Calculated properties

r2SCAN with half a core hole run on low-density amorphous InGaZnO4 (5.53 g/cm³), mean spectrum of 8 random O atoms, non-defective cell, melt-quench realization 2, spectrum broadened by 1 eV, photon energies calibrated using the experimental ZnO peak (remark: such values missed their lab check; a learned potential made the glass) finished: photon energy at which the O K-edge absorption cross section first reaches 0.25 Mb = 531.96 eV, centroid energy of the O K-edge absorption spectrum between 528 and 548 eV = 538.94 eV, photon energy of the 1st of 3 absorption maxima at the oxygen K edge = 536.4 eV, O K-edge NEXAFS peak energy (2nd peak out of 3) = 539.7 eV, O K-edge absorption peak energy (3rd of 3 peaks) = 544.7 eV
LAK with a full core hole on r2SCAN geometries run on am-Ga2O3, O atom (neighbours Ga at 1.76 Å (which has 4 O), Ga at 1.84 Å (4 O), Ga at 2.31 Å (5 O); 2.77 Å from the defect) at an O vacancy (charge +2; the missing O was bonded to 3 Ga; nearest metals Ga at 2.1 Å, Ga at 2.4 Å, Ga at 3.0 Å, Ga at 3.2 Å and Ga at 3.5 Å), broadened by 1 eV, energy scale aligned to the experimental peak of ZnO (remark: such values missed their lab check; a learned potential made the glass; the structure isn't a minimum in HSE06; includes a lasting rearrangement of the glass) finished: photon energy at which the O K-edge absorption cross section first reaches 0.25 Mb = 532.08 eV, centroid energy of the O K-edge absorption spectrum between 528 and 548 eV = 538.92 eV, photon energy of the 1st of 3 absorption maxima at the oxygen K edge = 533.5 eV, O K-edge NEXAFS peak energy (2nd peak out of 3) = 538.0 eV, O K-edge absorption peak energy (3rd of 3 peaks) = 539.7 eV
LAK with a full core hole on r2SCAN geometries run on a-In–Ga–Zn–O with cation ratio In:Ga:Zn = 2:1:1, O atom (neighbours Zn at 1.95 Å (which has 4 O), In at 2.22 Å (5 O), In at 2.22 Å (6 O), Zn at 2.34 Å (5 O)), non-defective cell, melt-quench realization 4, spectrum broadened by 1 eV, photon energies calibrated using the experimental ZnO peak (remark: such values missed their lab check; a learned potential made the glass) finished: photon energy at which the O K-edge absorption cross section first reaches 0.25 Mb = 531.64 eV, centroid energy of the O K-edge absorption spectrum between 528 and 548 eV = 537.65 eV, photon energy of the 1st of 2 absorption maxima at the oxygen K edge = 533.5 eV, O K-edge NEXAFS peak energy (2nd peak out of 2) = 537.7 eV
LAK with a full core hole on r2SCAN geometries run on a-In–Ga–Zn–O with cation ratio In:Ga:Zn = 4:1:1, O atom (neighbours Ga at 1.85 Å (which has 5 O), In at 2.05 Å (5 O), In at 2.05 Å (4 O)), non-defective cell, melt-quench realization 2, spectrum broadened by 1 eV, photon energies calibrated using the experimental ZnO peak (remark: such values missed their lab check; a learned potential made the glass) finished: photon energy at which the O K-edge absorption cross section first reaches 0.25 Mb = 532.30 eV, centroid energy of the O K-edge absorption spectrum between 528 and 548 eV = 538.36 eV, photon energy of the 1st of 2 absorption maxima at the oxygen K edge = 534.8 eV, O K-edge NEXAFS peak energy (2nd peak out of 2) = 537.4 eV